With PBE0, we obtain for SrLu<sub>2</sub>O<sub>4</sub> (strontium lutetium oxide) (space group Cmcm, no. 63) an optical permittivity ε<sub>opt</sub> of 3.69, a lowest optical phonon frequency at Γ of 44 cm-1 and a highest zone-centre vibrational frequency including the LO shift of 625 cm-1.
Calculations on F1 O7 Ta3 (space group Cmm2, no. 35) with r2SCANh yield an optical permittivity ε<sub>opt</sub> of 4.70, a lowest optical phonon frequency at Γ of 54 cm-1 and a highest zone-centre vibrational frequency including the LO shift of 988 cm-1.
Calculations on DyInO<sub>3</sub> (dysprosium indate) (space group Pnma, no. 62) with r2SCAN yield an optical permittivity ε<sub>opt</sub> of 4.24.
With r2SCANh, we obtain for Mg1 O4 Sn1 Zn1 (space group Imma, no. 74) an optical permittivity ε<sub>opt</sub> of 3.49, a lowest optical phonon frequency at Γ of 119 cm-1 and a highest zone-centre vibrational frequency including the LO shift of 712 cm-1.
With r2SCAN, we obtain for Ca<sub>2</sub>V<sub>2</sub>O<sub>7</sub> (calcium pyrovanadate) (space group P-1, no. 2) an optical permittivity ε<sub>opt</sub> of 3.61, a lowest optical phonon frequency at Γ of 58 cm-1 and a highest zone-centre vibrational frequency including the LO shift of 983 cm-1.
With r2SCAN, we obtain for Al1 Ge1 Te1 (space group R-3m, no. 166) an optical permittivity ε<sub>opt</sub> of 8.97.
With r2SCAN, we obtain for Nb2 O41 Sb24 (space group P222, no. 16) an optical permittivity ε<sub>opt</sub> of 5.53, a min. optical phonon freq. of -142 cm-1 and a highest zone-centre vibrational frequency including the LO shift of 806 cm-1.
Calculations on Cu3 S1 Ta1 Te3 (space group R3m, no. 160) with r2SCAN yield an optical permittivity ε<sub>opt</sub> of 8.18.
Calculations on Al1 Au1 O4 Si1 (space group R3c, no. 161) with r2SCAN yield an optical permittivity ε<sub>opt</sub> of 2.53, a lowest optical phonon frequency at Γ of 33 cm-1, a highest zone-centre vibrational frequency including the LO shift of 1130 cm-1 and an average frequency of the IR-active modes of 138 cm-1.
Calculations on Ca1 Fe1 La1 Mo1 O6 (space group P2<sub>1</sub>, no. 4) with HSE06, on the structure from r2SCAN+U yield an optical permittivity ε<sub>opt</sub> of 6.54.
With r2SCAN, we obtain for Bi1 Ga1 O6 Te1 (space group P312, no. 149) an optical permittivity ε<sub>opt</sub> of 4.66, a lowest optical phonon frequency at Γ of 102 cm-1, a highest zone-centre vibrational frequency including the LO shift of 724 cm-1, a wavenumber of the lowest infrared-active vibration of 102 cm-1 and a static birefringence of 0.758.
With HSE06, on the structure from r2SCAN, we obtain for Ag1 Ca3 F20 Hf3 (space group P6<sub>3</sub>/m, no. 176) an optical permittivity ε<sub>opt</sub> of 2.35.
With r2SCANh, we obtain for Cs2 Mo3 O10 (space group C2/c, no. 15) an optical permittivity ε<sub>opt</sub> of 2.92, a lowest optical phonon frequency at Γ of 34 cm-1 and a highest zone-centre vibrational frequency including the LO shift of 1006 cm-1.
Calculations on O6 Pb1 Ti2 (space group Pbcn, no. 60) with r2SCANh yield an optical permittivity ε<sub>opt</sub> of 6.01, a lowest optical phonon frequency at Γ of 67 cm-1 and a highest zone-centre vibrational frequency including the LO shift of 842 cm-1.
Calculations on Ag1 Ga1 Mg2 Te4 (space group I-42m, no. 121) with r2SCAN yield an optical permittivity ε<sub>opt</sub> of 6.75.
Calculations on Ca3 N3 V1 (space group Cmcm, no. 63) with r2SCAN yield an optical permittivity ε<sub>opt</sub> of 7.39, a lowest optical phonon frequency at Γ of 62 cm-1, a highest zone-centre vibrational frequency including the LO shift of 827 cm-1, a wavenumber of the lowest infrared-active vibration of 138 cm-1 and a static birefringence of 0.738.
Calculations on baddeleyite-type hafnia with r2SCANh yield an optical permittivity ε<sub>opt</sub> of 4.34, a lowest optical phonon frequency at Γ of 113 cm-1 and a highest zone-centre vibrational frequency including the LO shift of 814 cm-1. As measured, HfO2 (phase not stated) has an electronic permittivity of 4 (refractive index squared).
Calculations on Al4 S8 Sn1 (space group R3m, no. 160) with HSEsol yield an optical permittivity ε<sub>opt</sub> of 5.96, a lowest optical phonon frequency at Γ of 81 cm-1 and a highest zone-centre vibrational frequency including the LO shift of 490 cm-1.
With r2SCAN, we obtain for α-La(IO<sub>3</sub>)<sub>3</sub> an optical permittivity ε<sub>opt</sub> of 3.97, a lowest optical phonon frequency at Γ of 15 cm-1, a highest zone-centre vibrational frequency including the LO shift of 857 cm-1 and an average frequency of the IR-active modes of 46 cm-1.
Calculations on CaAl<sub>2</sub>O<sub>4</sub> (monocalcium aluminate) (space group P2<sub>1</sub>/m, no. 11) with r2SCAN yield an optical permittivity ε<sub>opt</sub> of 3.08, a lowest optical phonon frequency at Γ of 157 cm-1 and a highest zone-centre vibrational frequency including the LO shift of 843 cm-1.
With r2SCAN, we obtain for GaAlSb2 (space group R3m) an optical permittivity ε<sub>opt</sub> of 12.69, a lowest optical phonon frequency at Γ of 50 cm-1, a highest zone-centre vibrational frequency including the LO shift of 329 cm-1 and an average frequency of the IR-active modes of 250 cm-1.
Calculations on AgAuF4 (space group I4/mcm) with PBE0 yield an optical permittivity ε<sub>opt</sub> of 2.75, a lowest optical phonon frequency at Γ of 44 cm-1 and a highest zone-centre vibrational frequency including the LO shift of 631 cm-1.
Calculations on Cu3 La1 S3 (space group P-31m, no. 162) with HSE06 yield an optical permittivity ε<sub>opt</sub> of 7.33, a lowest optical phonon frequency at Γ of 72 cm-1 and a highest zone-centre vibrational frequency including the LO shift of 319 cm-1.
Calculations on scheelite LLF with r2SCAN0 yield an optical permittivity ε<sub>opt</sub> of 2.16, a lowest optical phonon frequency at Γ of 132 cm-1 and a highest zone-centre vibrational frequency including the LO shift of 597 cm-1.
Calculations on Au(NO<sub>2</sub>)(NO<sub>3</sub>)<sub>4</sub> (nitronium tetranitratoaurate) (space group P2<sub>1</sub>/c, no. 14) with r2SCANh yield an optical permittivity ε<sub>opt</sub> of 2.66, a lowest optical phonon frequency at Γ of 40 cm-1 and a highest zone-centre vibrational frequency including the LO shift of 2478 cm-1.
Calculations on Cs1 Hg2 I5 (space group P2<sub>1</sub>/m, no. 11) with r2SCAN yield an optical permittivity ε<sub>opt</sub> of 4.66.
Calculations on Ge1 Hg1 Li2 O4 (space group I-42m, no. 121) with r2SCAN yield an optical permittivity ε<sub>opt</sub> of 4.00, a lowest optical phonon frequency at Γ of 52 cm-1, a highest zone-centre vibrational frequency including the LO shift of 776 cm-1 and an average frequency of the IR-active modes of 84 cm-1.
Calculations on Sm1 Te2 Tl1 (space group R-3m, no. 166) with r2SCANh yield an optical permittivity ε<sub>opt</sub> of 8.35, a lowest optical phonon frequency at Γ of 41 cm-1 and a highest zone-centre vibrational frequency including the LO shift of 160 cm-1.
Calculations on ilmenite-type zinc metatitanate (space group R-3, no. 148) with r2SCANh yield an optical permittivity ε<sub>opt</sub> of 4.94, a lowest optical phonon frequency at Γ of 140 cm-1 and a highest zone-centre vibrational frequency including the LO shift of 786 cm-1.
Calculations on La3AlO6 (space group Cmc21) with r2SCAN yield an optical permittivity ε<sub>opt</sub> of 3.90.
Calculations on Cu2MgGeSe4 (space group Pmn21) with r2SCAN yield an optical permittivity ε<sub>opt</sub> of 8.76, a lowest optical phonon frequency at Γ of 43 cm-1, a highest zone-centre vibrational frequency including the LO shift of 308 cm-1 and a Pekar factor 1/ε<sub>∞</sub> − 1/ε_0 of 0.0206.
With HSE06, on the structure from r2SCAN, we obtain for Co2 Mn3 O8 (space group Pmn2<sub>1</sub>, no. 31) an optical permittivity ε<sub>opt</sub> of 6.57.